Simulation summary

[r2SCAN + one-dimensional multiphonon theory with HSE06 coupling] ferroelectric orthorhombic HfO2, C_O defect, O site type: 4 × Hf at mean 2.18 Å, spin polarization 1 μB at q = -1 and 0 μB at q = -2 (remark: from an extrapolated curve; other routes probably dominate; such values missed their lab check badly, and real capture can be far faster): hole capture cross-section σp at 300 K via direct multiphonon emission, defect charge q = -2 before capture = 2e-19 cm²
[r2SCAN-D4//ωB97X-D3(BJ)] ligand redistribution Sn(C2H5)2(CH3)2(g) + Zn(C2H5)2(g) → Sn(C2H5)3(CH3)(g) + Zn(C2H5)(CH3)(g) (remark: not checked against measurements): enthalpy of activation at 298 K (singlet pathway, from separated reactants) = 109.0 kJ mol⁻¹
[PBE0-D3(BJ)/SMD//B3LYP-D4 with 12 explicit outer waters] [Sc(H2O)7]³⁺(aq) + C10H12N2O8⁴⁻(aq) ⇌ [Sc(C10H12N2O8)(H2O)]⁻(aq) + 6 H2O, ligand, in any protonation state: ethylenediaminetetraacetate (remark: the same calculation in ωB97M-V/SMD missed its lab check; the method's mean absolute error on like measurements is 3.3 log units; a structure keeps a stray imaginary mode): common logarithm of the equilibrium binding constant at 25 °C = 45.2
[r²SCAN] MgSe4Zn3 (#215), Au_Mg defect, ordered alloy (remark: this charge state isn't settled): Bader charge of the Au atom in charge state +1 = 0.16 e
[HSE06 on r2SCAN geometries] amorphous indium gallium zinc oxide with an atomic ratio of In:Ga:Zn = 5:1:6, Zn atom (bonded to 4 O; 2.51 Å from the defect) at interstitial H (charge +1; as a hydroxyl; nearest metals Zn at 2.5 Å, Zn at 2.5 Å, Zn at 2.5 Å, Zn at 2.6 Å and Zn at 2.8 Å) (remark: such values missed their lab check; a learned potential made the glass; includes a lasting rearrangement of the glass): nuclear quadrupole coupling constant C_Q of ⁶⁷Zn = 18.9 MHz
[PBEsol ΔSCF on HSE06 geometries] amorphous SiO2 on amorphous InGaZnO4 (model 2), Zn atom (bonded to 3 O at 1.89 to 1.97 Å and 1 F at 2.14 Å; bonded to the added F; 4.2 Å into the amorphous InGaZnO4 from the interface) at an O vacancy with added F (charge +1; 3.5 Å into the amorphous InGaZnO4 from the interface) in a stack (remark: atoms' shifts narrowly missed their lab check; one small model of the interface): Zn 2p binding energy shift with respect to the same atom without the defect = 0.74 eV, contribution of initial-state effects to the zinc 2p XPS shift compared with the same atom without the defect = 0.66 eV, contribution of final-state screening to the zinc 2p XPS shift compared with the same atom without the defect = 0.08 eV
[PBEsol ΔSCF on r2SCAN+rVV10 geometries] fluorinated bixbyite Y2O3(111) at a bridging F coverage of 3.1 nm⁻², C atom (in C2H5S; bonded to 3 H and C) of reacted EtSH (split into C2H5S (on Y) and H (on O)), surface coverage 0.52 nm⁻² (remark: its lab check passed, but had no case like this; other products may be lower): BE(C 1s) relative to E_vac of the surface prior to adsorption (single-line experimental calibration) = 289.57 eV
[rev-vdW-DF2] AlH(CH3)2 adsorbed on Al-terminated θ-CuAl2(001) precovered with 3.8 (Cp) per nm², supercell area of 1.83 nm² (remark: the surface itself rearranges; an adsorbed state may be short-lived; the search may have missed a lower arrangement of the layer): adsorbate Al–C bond length = 1.98 Å, adsorbate Al–H bond length = 1.61 Å
[binary-encounter-Bethe (BEB) theory on G0W0 levels//ωB97X-D3(BJ)] gaseous AlEtCl, name: chloro(ethyl)aluminium (remark: this method missed its lab check): maximum total electron-impact ionization cross section = 13.1 Å²
[harmonic transition-state theory on r2SCAN+rVV10//rev-vdW-DF2] surface reaction CO2* → CO* + O* on aluminum-terminated D023-ZrAl3(110) (remark: the same calculation in rev-vdW-DF2 missed its lab check on barriers): log₁₀ of the forward rate constant kf (s⁻¹) at 200 °C = 11.2, log₁₀ of the forward rate constant kf (s⁻¹) at 300 °C = 11.5, log₁₀ of the forward rate constant kf (s⁻¹) at 400 °C = 11.7, log10 kb (s⁻¹ per site, unit coverages) at 300 °C = 0.2, log10 of the reactive sticking probability at 300 °C = 0.0
[optB88-vdW//rev-vdW-DF2] surface step Si3H8* + Br* → SiH3SiH2SiH2* + HBr* on the Si-terminated (112) surface of tetragonal WSi2 with 6.4 pre-adsorbed Br per nm², supercell area of 1.24 nm² (remark: the same calculation in rev-vdW-DF2 missed its lab check on clean surfaces' barriers; the surface itself rearranges; the layer rearranges into a lower form than its reference; the layer has a lower arrangement that the search missed; the barrier may be too high, as the path starts above the reactants' lowest state; the layer rearranges into a higher form than its reference, and a lower one may exist): ETS − E(separately adsorbed products) = 0.80 eV
[r2SCAN-D4 on a saddle from the learned potential OrbMol-v2] gas-phase ligand exchange Rh(Me-amd)(CO)2 + Al(CH3)3 → Rh(CH3)(CO)2 + Al(Me-amd)(CH3)2, Me-amd: N,N'-dimethylacetamidinate (remark: not checked against measurements; DFT didn't confirm this saddle): relative electronic energy of the singlet TS for step 2 of 2 (separated reactants taken as zero) = -146.6 kJ mol⁻¹
[r²SCAN] amorphous indium zinc oxide with an atomic In:Zn ratio of 1:5, O atom (bonded to 1 In and 2 Zn; 3.74 Å from the defect) at interstitial H (charge +1; as a hydroxyl; nearest metals Zn at 2.4 Å, Zn at 2.5 Å, Zn at 2.5 Å, Zn at 2.6 Å and In at 2.7 Å) (remark: such values missed their lab check; a learned potential made the glass): ¹⁷O quadrupole coupling constant (C_Q) = 5.16 MHz, asymmetry parameter of the nuclear quadrupole interaction = 0.68
[PBEsol ΔSCF on r2SCAN+rVV10 geometries] pristine anatase TiO2(101), surface Ti atom (bonded to 5 O, and to O of the adsorbate; 0.7 Å below the adsorbate-free surface's top heavy atom) beside intact adsorbed EtCOOH, surface coverage 0.86 nm⁻² (remark: its calibration, in a metal, may not carry over; less sure for a transition metal in a compound): BE(Ti 2p3/2) relative to E_vac of the surface prior to adsorption (single-line experimental calibration) = 463.10 eV
[ωB97M-V/C-PCM//B3LYP-D4] HF2⁻/NH4⁺-driven aqueous cleavage of the Si-O bond in the SiO_xN_y model cluster Si(NH2)2(OH)-OSiH3, with 3 extra water molecules treated explicitly, 1 mol L⁻¹ preassembled etchant, via an associative pathway (remark: this method missed its lab check; the change with temperature is unreliable; probably overstates the barrier, as another protonated group would leave first): log10 of the pseudo-first-order Eyring rate constant per bond in s⁻¹ at 80 °C and 1 mol/L preassociated etchant = -0.4
[r2SCAN+rVV10] clean (110) surface of InP, surface In atom (bonded to 3 P, and to S of the adsorbate; 0.5 Å below the adsorbate-free surface's top heavy atom) beside intact adsorbed H2S, surface coverage 0.68 nm⁻²: length of the In–P bond = 2.54 Å, surface–adsorbate In–S bond length = 2.74 Å
[HSE06-D3(BJ)//r2SCAN+rVV10] α-cristobalite SiO2(101) at a hydroxyl coverage of 4.9 nm⁻² (one OH per silanol Si), reaction O-AlCl2* + N2H4 → O-AlCl(NHNH2)* + HCl (co-reactant's ligand exchange; following O-H* + AlCl3 → O-AlCl2* + HCl; the grafted Al is bonded to one O and one OH of the surface), cell area 1.63 nm² (remark: not checked against measurements): reaction energy after byproduct desorption, relative to the separated reactants = 0.69 eV, reaction energy from separated reactants to separated products at the most favorable site found = 0.59 eV
[rev-vdW-DF2] c-[CH(CH2CH3)CH2CH2CH2CH2] adsorbed on Ni2Al3(10-11) with Al termination: longest carbon-carbon bond length in the adsorbate = 1.55 Å
[GGA-PBEsol] Al diffusion along the Mo Σ13(510)[001] symmetric tilt GB (bcc) (remark: the same calculation in r2SCAN missed its lab check): segregation energy relative to the most stable site in bulk Mo (negative = favourable) = -0.25 eV
[r²SCAN] CTa2 (#164), In_i diffusion: Bader atomic charge of indium in the transition-state configuration = -0.86 e, local magnetic moment on In in the transition state = 0 μB, relaxation volume at the saddle point = 27.9 Å3, minimum In-Ta distance at the transition state = 2.42 Å, minimum In-C distance at the transition state = 3.14 Å
[r2SCAN+rVV10] In on free-standing pristine 1L 1H-MoS2 under +4% biaxial strain (tensile), at the highest point of the minimum-energy path through the sheet: energy required to deform the sheet = 5.93 eV
[DD-PBE0 on HSE06 geometries] rutile GeO2 (P42/mnm), Si on Ge's site next to a vacancy of O, charge +1, spin 1/2, about C2v symmetry, nucleus: Ge with 6 O at 1.87 to 1.91 Å, 3.42 Å from the atom with the most spin, mean of 4 alike (remark: this charge is never the stable one): CQ(⁷³Ge) = 17.5 MHz, net unpaired spin inside the atomic Voronoi polyhedron = 0.004 electrons
[rev-vdW-DF2] clean Si(111) surface in its 2×2 reconstruction with adatoms, band of the bend of SiH bonded to three Si (2 modes per cell) at the reacting site after the step SiH2Cl2(g) → SiHCl2* + H* (at an adatom and the nearest rest atom (bare Si and bare Si)), 1.5 nm² surface cell (remark: not checked against measurements; the product may have lower forms): out-of-plane IR intensity per cell = 0.0 km/mol
[LAK on r2SCAN geometries] amorphous gallium zinc oxide with an atomic Ga:Zn ratio of 2:1, Zn atom (bonded to 4 O at 1.93 to 2.00 Å), sample 3, generated by quenching, no defect introduced (remark: such values missed their lab check; a learned potential made the glass): nuclear quadrupole coupling constant C_Q of ⁶⁷Zn = -11.8 MHz